Simulation summary

hausmannite (manganomanganic oxide) by r2SCAN+U+rVV10 → largest altermagnetic band splitting 0.20 eV, mean altermagnetic spin-splitting energy ⟨ΔE⟩ 0.039 eV, energy of the lowest non-altermagnetic order relative to the lowest altermagnetic order 4.1 meV per magnetic atom
rhombohedral RbTiCl3 (R-3c) by r2SCAN+U+rVV10 → largest altermagnetic band splitting 0.02 eV, energy of the lowest non-altermagnetic order relative to the lowest altermagnetic order 3.6 meV per magnetic atom
orthorhombic copper iron disulfide (Pna21) by DFT-r2SCAN → largest altermagnetic band splitting 0.08 eV, mean altermagnetic spin-splitting energy ⟨ΔE⟩ 0.011 eV, energy of the lowest non-altermagnetic order relative to the lowest altermagnetic order 87.9 meV per magnetic atom
tetragonal technetium(IV) fluoride (I-42m) by DFT-r2SCAN → largest altermagnetic band splitting 0.06 eV, mean altermagnetic spin-splitting energy ⟨ΔE⟩ 0.016 eV, energy of the lowest non-altermagnetic order relative to the lowest altermagnetic order 0.0 meV per magnetic atom
FeBrF2 (P42/mnm) by r2SCAN+U → largest altermagnetic band splitting 0.58 eV, mean altermagnetic spin-splitting energy ⟨ΔE⟩ 0.088 eV, energy of the lowest non-altermagnetic order relative to the lowest altermagnetic order 2.9 meV per magnetic atom
monoclinic CuNiBr4 (Pc) by r2SCAN+U+rVV10 → largest altermagnetic band splitting 0.23 eV, mean altermagnetic spin-splitting energy ⟨ΔE⟩ 0.052 eV, energy of the lowest non-altermagnetic order relative to the lowest altermagnetic order 1.6 meV per magnetic atom
KCoO2 (I-42d) by DFT-r2SCAN → largest altermagnetic band splitting 0.04 eV, energy of the lowest non-altermagnetic order relative to the lowest altermagnetic order 144.3 meV per magnetic atom
NaMnF3 (Pnma) by r2SCAN+U+rVV10 → largest altermagnetic band splitting 0.02 eV, mean altermagnetic spin-splitting energy ⟨ΔE⟩ 0.002 eV, energy of the lowest non-altermagnetic order relative to the lowest altermagnetic order 3.5 meV per magnetic atom